Computed values

rev-vdW-DF2 gives TaAuS4 (space group I4/mcm) a volume of 18.7 Å³ per atom.

r²SCAN+rVV10 gives TeS2 (space group C2) a volume of 27.0 Å³ per atom.

r²SCANh predicts that Hg2Te2O7 (space group Imm2) has a magnetic moment of 0.00 μB per atom.

r2SCAN gives PdCrO4 (space group Pmn21) a calculated least direct gap of 0.88 eV.